{"formula": "Mn at the Σ3 (112)[1-10] symmetric tilt grain boundary in fcc Rh", "case": "one solute atom per 0.71 nm²", "xc": "RPBE", "remark": "the same calculation in r2SCAN missed its lab check", "E_seg at the most favorable segregation site, relative to a substitutional site in bulk Rh (negative if bound) [eV]": -0.03}
{"formula": "Mg at the coincidence interface of Rh(111) with Ti-terminated TiN(111)", "case": "one solute atom per 1.00 nm², matched at 16:13 surface cells, rotated by 13.9°, TiN strained by -0.4% and -0.4%", "xc": "r²SCAN", "remark": "not checked against measurements; an idealized interface, with no sites tried inside the TiN", "E_seg at the most favorable segregation site, relative to a substitutional site in bulk Rh (negative if bound) [eV]": -0.12}
{"formula": "Mn at the Rh(111)/α-quartz SiO2(0001) coincidence interface with O-terminated SiO2", "case": "most stable interstitial configuration, interfacial area of 0.81 nm² per solute, 13:4 surface-cell matching, rotated 13.9°, strains of -1.5% and -1.5% applied to SiO2", "xc": "r²SCAN", "remark": "not checked against measurements; an idealized interface, with no sites tried inside the SiO2", "E_seg vs. substitutional solute in bulk Rh (E_seg < 0: segregation favored) [eV]": -0.87}
{"formula": "Cl at the Rh(111)/bcc Ta(110) coincidence interface", "case": "A = 0.75 nm² per solute, coincidence lattice of 6:5 surface meshes, azimuthal rotation 19.5°, Ta strained by -0.4% and -2.4%", "xc": "r²SCAN", "remark": "not checked against measurements; an idealized interface, with no sites tried inside the Ta", "E_seg at the most favorable segregation site, relative to a substitutional site in bulk Rh (negative if bound) [eV]": -0.82}
{"formula": "Cl at the coincidence boundary between Rh (111) and hexagonal wurtzite AlN (000-1) terminated by N", "case": "one solute per 0.75 nm² of interface, lattice-matched at 4:3 surface cells with a 30° twist, mismatch strain of -0.1% and -0.1% taken up by AlN", "xc": "GGA-PBEsol", "remark": "not checked against measurements; an idealized interface, with no sites tried inside the AlN", "E_seg at the most favorable segregation site, relative to a substitutional site in bulk Rh (negative if bound) [eV]": -1.62}
{"formula": "Si at the coincidence interface of Rh(111) with Si-terminated 3C-SiC(111)", "case": "one solute per 0.75 nm² of interface, lattice-matched at 4:3 surface cells with a 30° twist, mismatch strain of 0.7% and 0.7% taken up by SiC", "xc": "GGA-PBEsol", "remark": "not checked against measurements; an idealized interface, with no sites tried inside the SiC", "E_seg at the most favorable segregation site, relative to a substitutional site in bulk Rh (negative if bound) [eV]": 0.03}
{"formula": "P segregant at the N-terminated Rh(111)/WC-type TaN(0001) coincidence interface", "case": "one solute per 1.00 nm² of interface, lattice-matched at 16:13 surface cells with a 13.9° twist, mismatch strain of 1.5% and 1.5% taken up by TaN", "xc": "r²SCAN", "remark": "not checked against measurements; an idealized interface, with no sites tried inside the TaN", "E_seg at the most favorable segregation site, relative to a substitutional site in bulk Rh (negative if bound) [eV]": -0.93}
{"formula": "Ti at the coincidence interface of Rh(111) with β-Si3N4(0001)", "case": "substituting for Rh 0.9 Å from the interface plane, one solute atom per 1.56 nm², matched at 25:3 surface cells, rotated by 30°, Si3N4 strained by 2% and 2%", "xc": "r²SCAN", "remark": "not checked against measurements; an idealized interface, with no sites tried inside the Si3N4", "E_seg vs. substitutional solute in bulk Rh (E_seg < 0: segregation favored) [eV]": -0.51}